crystal  symmetry  case  functional  remark  result
Rh₇Co  Fm-3m, cubic  -  HSE06  not the ground state  DOS within ~0.4 eV of EF 0.729 states/eV per atom; spin polarization around the Fermi energy -1.59 %; maximum local spin moment 2.535 μ_B
CaAg₂  Imma, orthorhombic  neutral Ag vacancy (VAg), in the silver-rich limit, using a cell of 24 atoms  SevenNet-l3i5 (machine-learned potential)  -  formation energy E_f 0.59 eV
Ca₂Pd₂Bi  P4/mbm, tetragonal  -  GGA-PBEsol  -  DOS within ~0.2 eV of EF 0.429 states/eV per atom; Hill shear modulus 24.85 GPa; Hill Young's modulus EH 66.04 GPa; elastic stiffness constant C11 96.46 GPa; elastic stiffness constant C12 51.76 GPa; elastic stiffness constant C13 53.31 GPa
Cu₂ZrSSeTe  P-1, triclinic  neutral Se-on-Cu antisite (SeCu) (next to 1 Cu, 2 S, 2 Se and 2 Zr), 24-atom supercell, elemental reference states  TM  doubtful: it includes the strain energy of another functional's geometry  formation energy E_f 1.29 eV
KCrSeTe  R3m, rhombohedral  (11-20) face, slab thickness = 3.9 Å  HSE06  -  maximum local spin moment 3.322 μ_B
M-YTaO₄  C2/c, monoclinic  Y-site K (KY), substitution level 1/8  r2SCAN+D3(BJ)-ATM  -  substitutional energy 10.72 eV
AgCu₂Al  P4mm, tetragonal  (110) face, slab thickness = 8.7 Å  HSE06  doubtful: it includes the strain energy of another functional's geometry  surface energy per unit area 1.11 J/m²
Sc₄Sb₂AsTe  P2/m, monoclinic  As-site Bi (BiAs), substitution level 1/4  GGA-PBEsol  -  DOS within ~0.4 eV of EF 0.348 states/eV per atom
Mg₄Bi₃  I-43d, cubic  neutral C in an interstitial position (Cᵢ), in the bismuth-rich limit, using a cell of 28 atoms  LDA  doubtful: it includes the strain energy of another functional's geometry  formation energy E_f 2.39 eV
NbPd₆Zn  P4/mmm, tetragonal  neutral Pd vacancy (VPd) (next to 4 Nb and 8 Pd), 32-atom supercell, elemental reference states  HSE06  doubtful: it includes the strain energy of another functional's geometry  formation energy E_f 2.06 eV
Ca2Ir3RhP4  C222  -  r2SCAN+SOC  -  DOS within ~0.4 eV of EF 0.393 states/eV per atom
MgYAl₄  P-3m1, trigonal  Mg-site Sn (SnMg), substitution level 1/6  GGA-PBEsol  -  DOS within ~0.4 eV of EF 0.460 states/eV per atom
BaMgBiH  P3m1, trigonal  neutral H vacancy (VH), 32-atom supercell, elemental reference states  r2SCAN+rVV10  -  formation energy E_f 1.07 eV
CoC4N2H4Cl2  Cmmm  sheet, 3 layers  rVV10  doubtful  ionization potential 4.61 eV
Co₄NiVS₈  R3m, rhombohedral  neutral vanadium-on-Co antisite (4-fold site), 28-atom host supercell  GGA-PBEsol  -  DOS within ~0.4 eV of EF 0.458 states/eV per atom; spin polarization around the Fermi energy 10.15 %; cell spin magnetic moment 3.139 μ_B; maximum local spin moment 1.448 μ_B
Sc3Ir2Ga4  -  (001) film, about 14 Å thick (on the ordered crystal's own axes), with Al for the outermost Ga  GGA-PBEsol  -  DOS within ~0.2 eV of EF 0.564 states/eV per atom
Cu₃AgPb₂Te₆  P1, triclinic  -  PET-MAD-S 1.6 (machine-learned potential)  -  Hill shear modulus 10.39 GPa; Hill Young's modulus EH 28.86 GPa; highest zone-center phonon frequency of the computed cell 177.9 1/cm; E_mix (ref. Cu₂PbTe₃ and Ag₂PbTe₃, both Imm2) 1.046 meV atom⁻¹; Voigt-Reuss-Hill Poisson ratio ν_VRH 0.389; isotropic aggregate VP 2.950 km s⁻¹
Ra₂ZnBi₂  C2/c, monoclinic  neutral native Zn interstitial (Znᵢ), 30-atom supercell, elemental reference states  PET-MAD-S 1.6 (machine-learned potential)  -  formation energy E_f 0.98 eV
ordered Ta₀.₈₇₅Nb₀.₁₂₅C  P2/m, monoclinic  neutral C vacancy (VC) (site 3 of 4), 32-atom host supercell  WC  -  DOS within ~0.4 eV of EF 0.332 states/eV per atom
TiRuRhAl  F-43m  Ga substituting for Al, 1 in 8  GGA-PBEsol  -  substitutional energy 0.51 eV
CaFe₃O₄  Pm-3m, cubic  -  r²SCAN  -  magnetization M 1.50 μ_B/atom
TaV₂Mn₃  P4/mmm, tetragonal  (101) face, slab thickness = 8.3 Å  GGA-PBEsol  -  DOS within ~0.2 eV of EF 0.942 states/eV per atom
NaBa₄Ta₃O₁₂  Im-3m, cubic  -  TM  -  theoretical band gap Eg 3.19 eV
LaAuAl  Imm2, orthorhombic  (100) face, slab thickness = 4.6 Å  r²SCAN  -  DOS within ~0.2 eV of EF 0.797 states/eV per atom